First-principles data

[PET-OMat-S (machine-learned potential)] barium palladium phosphide BaPd2P2 (Cmme), Pt_Pd (4-fold site), sublattice concentration 1/12: substitution energy = -0.1 eV
[HSE06] beryllium zinc telluride Be3ZnTe4 (P-43m), Ga_Be, sublattice concentration 1/12 (remark: doubtful: it includes the strain energy of another functional's geometry): substitution energy = 1.4 eV